Calculated properties

B3LYP-D4/C-PCM gives the first reaction intermediate formed when H3PO4 breaks the Ta-O bond of TaO(OH)2-OTaO(OH)2 (a model cluster for Ta2O5) in water (6 further explicit waters, etchant at 1 mol/L, a path on which the metal first binds the new group; at this point: with the bond whole and a new group other than water on the metal) a Ta-O distance (bond to the leaving group) of 1.996 Å.